* GaAl7N8 in Cm, #8, Ce_Ga defect, chemically ordered alloy: HSE06 hybrid DFT distance from the Ce atom to its nearest neighbour, N (charge +1) 2.14 Å, displacement of the Ce atom from the lattice site (charge +1) 0.06 Å, distance from the Ce atom to its nearest neighbour, N (charge 0) 2.23 Å, displacement of the Ce atom from the lattice site (charge 0) 0.02 Å